1. CoRu₂Sc₃ in Cmmm: r2SCAN mean atomic volume 15.9 Å³ per atom
2. Pd₄Ge₄Se₃S in P1: PBEsol formation energy referenced to the Pca21 phases of PdGeS and PdGeSe 7.018 meV per atom
3. BeSrAsH in P4/nmm: r2SCAN lattice parameter along the a axis 3.908 Å, c-axis lattice parameter 8.947 Å
4. Pd₈Si₂P in C2/m, (110) face, film thickness 3.9 Å: HSEsol computed bandgap 0.00 eV